First-principles data

r²SCAN predicts that a neutral Te interstitial in Cd5HgSeTe5 (P3m1) (36-atom cell) has a maximum host-atom displacement Δr$_{max}$ of 1.753 Å.